wurtzite gallium(III) nitride, $\mathrm{Ta_{Ga}}$, charge +1, spin 1/2, about Cs symmetry, nucleus: Ga with 4 N at 1.93 to 1.97 Å, 3.19 Å from the atom with the most spin / r²SCAN on HSE06 geometries / ⁶⁹Ga quadrupole coupling constant 11.9 MHz / Voronoi spin population of the atom 0.015 electrons